First-principles data

## gas-phase ion-pair formation e⁻ + SiMe2F2 → SiMeF2⁺ + CH3⁻ + e⁻
B2GP-PLYP-D3(BJ)//ωB97X-D3(BJ) results
remark: not checked against measurements
thermodynamic threshold energy at 0 K: 11.78 eV

## Si4O5N2 in the amorphous state, reaction Si-O + NH3 → Si-NH2 + H-O of one molecule with one Si-O bond, at one 1.67 Å bond picked for a low transition state and for a low product, with the attacked Si bonded to 3 O and 1 N, and the leaving O to 2 Si at an angle of 91° to the bond
transition-state theory on r²SCAN+rVV10 results
remark: not checked against measurements; a learned potential made the glass; other bonds change too; may be several orders of magnitude too high; the highest of 2 saddles; the molecule is no longer intact at the start; no tunnelling or back reaction
log10 rate coefficient (s⁻¹, molecule already at the bond, 25 °C): -0.7

## the gas-phase reaction Co(dmap)3 + H2O → Co(OH)(dmap)2 + Hdmap, dmap: 1-dimethylamino-2-propoxo
PBE0-D3(BJ) results
remark: a ground state's spin is unsure
transition-state imaginary wavenumber (magnitude): 952 cm^-1
breaking O-H bond length in the transition state: 1.174 angstrom
breaking Co-O bond length in the transition state: 2.032 angstrom
forming O-H bond length in the transition state: 1.236 angstrom
forming Co-O bond length in the transition state: 1.929 angstrom

## InGaZnO4 (P2/m), Al on Ga's site next to interstitial F, Ga and Zn ordered in rows, charge 0, spin 1/2, about C1 symmetry
DD-PBE0 on HSE06 geometries results
total spin population on the Al atoms: 0.00 electrons
total spin population on the F atoms: 0.04 electrons
total spin population on the Ga atoms: -0.01 electrons
total spin population on the In atoms: 0.00 electrons
total spin population on the O atoms: 0.97 electrons
total spin population on the Zn atoms: 0.01 electrons

## a-TiO2 with a surface OH coverage of 4.1 per nm², reaction C5H13O2Si* + H* → C3H8 + C2H6O2Si* at a full inhibitor layer of trimethoxy(propyl)silane (bound by Si(nPr)(OMe)3 + H* → SiC5H13O2* + CH4O; 2.0 per nm²), 1.46 nm² cell
r²SCAN+rVV10 results
remark: this method missed its lab check on layers' densities and losses; one patch of a glass that a learned potential made; other bonds change too
ΔE_rxn (adsorbed products): -0.09 eV
reaction energy after desorption of the gaseous product: 0.20 eV
energy required to desorb the gaseous product: 0.28 eV

## gaseous ZrCp2Cl2, 10 Pa in 100 Pa of N2
unimolecular rate theory on ωB97M-V//PBE0-D3(BJ) results
remark: this method missed its lab check on main-group rates
upper bound on the total one-step unimolecular decomposition rate constant, as log10(k/s⁻¹), at 100 °C: -30.5
upper bound on the total one-step unimolecular decomposition rate constant, as log10(k/s⁻¹), at 200 °C: -19.7
upper bound on the total one-step unimolecular decomposition rate constant, as log10(k/s⁻¹), at 300 °C: -12.6
upper bound on the total one-step unimolecular decomposition rate constant, as log10(k/s⁻¹), at 400 °C: -7.7
conservative (lower-bound) decomposition temperature, total one-step unimolecular rate of 0.01 s⁻¹: 570 °C

## α-cristobalite SiO2(101) slab bearing 4.9 single silanols (≡Si-OH) per square nanometer of surface, band of the Mo-O stretch of O bonded to Mo and Si (mixed with the Si-O stretch of O bonded to Mo and Si; one mode per cell) at the reacting site before the step O-MoCl4* + NH3 → O-MoCl3(NH2)* + HCl (earlier: MoCl5 binds at O-H and loses Cl as HCl), 1.6 nm² cell
rev-vdW-DF2 results
remark: not checked against measurements
absolute IR intensity A per cell (E-field perpendicular to the surface): 350 km/mol

## beta-MoSi2, interstitial iron (Fe(i))
r²SCAN with HSE06 band edges results
remark: an unsure finite-size correction; a lower state may be missing; less sure for a partly filled d or f shell; this method missed its lab check
(1−/2−) charge transition level above the VBM: 0.10 eV
(1−/2−) charge transition level below the CBM: 0.43 eV

## monoclinic HfO2, scandium atom occupying a hafnium lattice site (ScHf), charge 0, spin 1/2, about C1 symmetry, nucleus: Sc with 7 O at 2.05 to 2.33 Å, part of the defect, 2.19 Å from the atom with the most spin
HSE06 results
remark: not checked against measurements; a lower, rearranged state exists
e²qQ/h of ⁴⁵Sc: -12.4 MHz
asymmetry parameter of the electric-field-gradient (EFG) tensor: 0.11

## polar Pca2₁ ZrO2 containing Al on 6.25% of cation sites together with compensating O-site vacancies on 1.56% of O sites, (001) film at -2% biaxial strain, one quasi-random Zr30Al2O63 cell, uniform polarization reversal through the tetragonal structure
HSE06 on r²SCAN+rVV10 geometries results
remark: not checked against measurements
ΔEsw (switching barrier): 45.8 meV per formula unit

## GaN(0001), with three F for every four top Ga atoms, top Ga atom (originally bonded to 3 N and 3 F) carrying 1 Cl (the surface has 1 F fewer), 1.40 nm² cell
r²SCAN+rVV10 results
remark: the polar slab has an unscreened field
Ga Bader charge: 1.84 e
distance the Ga atom is displaced outwards: -0.07 angstrom
shortest Ga–surface bond length: 1.93 angstrom
number of surface bonds retained by the Ga atom: 5

## Al(111) with 0.9×10¹⁴ cm⁻² H adsorbed on the terrace, etch step *AlH2 + *H → AlH3(g) (the Al is an adatom, and takes H from the terrace), 1.10 nm² cell
r²SCAN+rVV10 results
remark: not checked against measurements
ΔE_rxn including desorption of the products: 0.96 eV
E_rxn to the adsorbed product state: -0.54 eV
ΔE_des of the gaseous product: 1.51 eV

## Te at the Σ5 (210)[001] symmetric tilt grain boundary in fcc Ag, substituting on the most compressed Ag site, one solute atom per 0.75 nm²
r2SCAN results
remark: this method missed its lab check
energy of the segregated solute minus that of the solute on a substitutional site in bulk Ag: -0.20 eV

## bond scission of adsorbed CH3 that gives CH2* and H* on ruthenium (10-11)
rev-vdW-DF2 results
remark: this method missed its lab check
Ea from the adsorbed reactant: 0.43 eV

## zinc blende InAs (F-43m), interstitial chromium (Cr(i))
r²SCAN+rVV10 with HSE06 band edges results
remark: a lower state may be missing; a further charge may be stable; this method missed its lab check
minimum stable charge state: 0.00 e

## SiCl3N(CH3)2* on Si-terminated Mo3Si(110)
RPBE//rev-vdW-DF2 results
remark: the same calculation in rev-vdW-DF2 missed its lab check; an adsorbed state has a lower form, perhaps behind a barrier
adsorption energy, with more negative values meaning stronger binding: 0.50 eV
E_f vs. CH4(g), NH3(g), SiH4(g), HCl(g) and H2(g): 0.31 eV

## a Si dangling bond (backed by two Si and one O) near the interface of HfO2/SiO2 on Si(001) (model 2), 0.5 Å into the Si from interface 1, the upper (001) face of Si against SiO2, total charge 0, reaction: Si• + H2 → Si-H + H
RPBE + transition-state theory with a kT/h prefactor results
remark: one path at one site in one model; the released atom ends up bonded, not free; the same calculation in HSE06 missed its lab check
log10 of the zero-point-energy-corrected forward reaction frequency in Hz (s⁻¹) at 125 °C: 3.6
log10 of the zero-point-energy-corrected forward reaction frequency in Hz (s⁻¹) at 400 °C: 7.6
log10 kr (s⁻¹, ZPE-corrected, T = 125 °C): -4.1
log10 kr (s⁻¹, ZPE-corrected, T = 400 °C): 3.1

## amorphous InGaO_x (In/Ga = 3/1), Ga atom (neighbours O at 1.85, 1.86 and 1.92 Å; H at 1.57 Å; nearest metal In at 3.15 Å; 1.57 Å from the defect) at an O vacancy holding one H (charge +1; as H on metal; the missing O was bonded to 2 In and 1 Ga; nearest metals Ga at 1.8 Å, In at 2.6 Å, In at 2.6 Å, Ga at 2.9 Å and In at 3.6 Å)
HSE06 ΔSCF on r²SCAN geometries results
remark: not checked against measurements; a learned potential made the glass; without the cell's charged background, about 0.2 eV higher per unit of positive charge
Ga 2p XPS binding energy shift vs. the mean over Ga atoms in the defect-free film: 0.24 eV

## L21 AgAuZn2, r2SCAN structure
r²SCAN + Boltzmann transport with a constant mean free path results
remark: this method missed its lab check
single-band carrier concentration at 295 K from the absolute value of the mean RH: 12.1 ×10²² cm⁻³
Hall mobility per nm of mean free path at 295 K: 0.606 cm²/(V s)

## interstitial C at the asymmetric 48.9° grain boundary (1 -4 0)/(-10 -2 7) (Σ51) in bcc Mo, site ranked 104 of 123 from the most stable by a learned potential, 0.81 solute atoms per nm²
r2SCAN results
remark: not checked against measurements
segregation energy vs. lowest-energy bulk site in Mo (E_seg < 0: bound): -0.18 eV

## amorphous In-Zn oxide (In:Zn = 5:1), In atom (neighbours O at 2.06, 2.09, 2.13, 2.16 and 2.35 Å; nearest metal In at 3.24 Å; 2.16 Å from the defect) at an O vacancy (charge +1; the missing O was bonded to 3 In; nearest metals In at 1.8 Å, In at 2.0 Å, In at 2.2 Å, In at 3.6 Å and In at 3.6 Å)
LAK on r²SCAN geometries results
remark: not checked against measurements; a learned potential made the glass; the isotropic part lacks core polarization; this form is never the stable one in HSE06
isotropic hyperfine parameter a for In-115: -78.1 MHz
¹¹⁵In HFCC (smallest-magnitude principal component): -47.0 MHz
intermediate-magnitude principal value of the ¹¹⁵In hyperfine tensor: -91.4 MHz
principal ¹¹⁵In hyperfine coupling constant of greatest magnitude: -95.8 MHz

## Cu (Fm-3m), W-F complex formed by replacing two Cu atoms with one W and one F, 108-site supercell
r2SCAN results
remark: this method missed its lab check on indium's pairs in Cu and Ag
binding energy Eb in the most energetically favorable arrangement identified (positive values indicate attraction): 0.165 eV

## zinc blende GaP, interstitial carbon (C(i))
r²SCAN with HSE06 band edges results
remark: a lower state may be missing; a charge may not be stable
minimum stable charge state: -2 e

## substitutional W on the B site (W_B) in freestanding monolayer h-BN
dielectric-dependent range-separated hybrid r²SCAN results
remark: the conduction band edge is a weakly bound state; such values missed their lab check
(2+/1+) charge transition level below the CBM: 7.84 eV
donor ionization energy (1+/0): 5.21 eV
(0/1−) charge transition level below the CBM: 1.43 eV